Computed values

[r²SCAN molecular dynamics] α-cristobalite SiO2(101) with 4.9 single silanols per nm², recoil ejection of H from the surface, kick along the outward normal to the H atom, which has 1 H-O bond to the surface and is outermost, 1.63 nm² cell at 0 K (remark: not checked against measurements): outward kinetic energy left to the H once it has escaped (estimated after a recoil of 7.426 eV) = 0.22 eV, outward kinetic energy left to the H once it has escaped (estimated after a recoil of 8.095 eV) = 1.13 eV
[r²SCAN molecular dynamics] initially bare Si(100), with buckled dimers (p(2×2)), then modified (added HF: 5.1 per nm²), recoil ejection of H from the surface, kick along the outward normal to the H atom, which has 1 H-Si bond to the surface and is outermost, 1.18 nm² cell at 0 K (remark: not checked against measurements): outward kinetic energy left to the H once it has escaped (estimated after a recoil of 3.707 eV) = 0.09 eV, outward kinetic energy left to the H once it has escaped (estimated after a recoil of 5.213 eV) = 1.65 eV